Q: What does DFT-PBEsol give for gamma-copper monobromide(110) (space group F-43m, #216) (7.9 Å slab) (remark: doubtful: the cells may differ in a second way, such as a distortion that only some of them made, so their differences needn't come from the stated change)?
A: The electron affinity is 4.19 eV.

Task: estimate the DFT (LDA) result for a sheet of Sn3S4Se2 (space group Cm) (2 layers) (remark: doubtful).
Answer: electron affinity 5.25 eV

Q: What does HSE06@PBE give for BeZnSe2(11-20) (space group P3m1, #156) (5.8 Å slab)?
A: The electron affinity is 3.24 eV.

Q: What does DFT-PBEsol give for a thin (100)-oriented layer of ZrO2 (zirconium(IV) oxide) (thickness of about 10 Å, with substitution of the outermost O by S)?
A: The electron affinity is 5.27 eV.

Q: What does HSE06@PBE give for monoclinic dilithium sulfate(100) (8.1 Å slab)?
A: The electron affinity is 1.00 eV.

Q: What does DFT (LDA) give for alpha-stannous sulfide(010) (space group Pnma, #62) (6.0 Å slab) (remark: doubtful)?
A: The electron affinity is 4.34 eV.
As measured, SnS (Pnma) has an electron affinity of 3.65 eV (single crystal, 300 K, XPS and IPES).

Q: What does DFT (LDA) give for GeTiO4(100) (space group Cmmm, #65) (6.5 Å slab)?
A: The electron affinity is 5.81 eV.

Q: What does DFT-PBE give for the (110) surface of Sc2InN3 (space group I4/mmm) (4.6 Å film)?
A: The electron affinity is 3.14 eV.

Q: What does revPBE give for the (001) surface of stishovite (SiO2) (space group P42/mnm) (8.1 Å film)?
A: The electron affinity is 4.17 eV.
In the lab, SiO2 (amorphous) shows an electron affinity of 0.9 eV (300 K, approximate).

Q: What does HSE06@PBE give for Ga2AlN3(010) (space group Imm2, #44) (4.7 Å slab)?
A: The electron affinity is 3.75 eV.

Task: estimate the DFT-PBE result for the (010) surface of NaCuO2 (sodium cuprate(III)) (space group C2/m, #12) (6.9 Å slab).
Answer: electron affinity 3.71 eV

Task: estimate the DFT-PBEsol result for ordered InP0.5Sb0.5(11-20) (space group R3m, #160) (8.8 Å slab).
Answer: electron affinity 3.95 eV

Q: What does DFT (LDA) give for a free-standing 2D crystal of ordered SnS0.5Se0.5 (space group Pmc2_1, #26) (1L)?
A: The electron affinity is 3.58 eV.

Q: What does MS2 give for the (110) surface of Na3Bi (trisodium bismuthide) (space group Fm-3m, #225) (5.4 Å slab)?
A: The electron affinity is 2.86 eV.

Task: estimate the AM05 result for ordered Hf0.5Zr0.5O2(001) (space group P2_1, #4) (10.5 Å slab).
Answer: electron affinity 0.72 eV

Task: estimate the DFT-PBE result for the (001) surface of NaO3Br (space group P213) (10.0 Å film).
Answer: electron affinity 2.09 eV